crystal & symmetry & system & method & mean transverse strain [%] \\
\hline
SbTaS2Se2 & P-6m2 & +1% uniaxial strain along [11-20] & PBE+D3(BJ) & -0.252 \\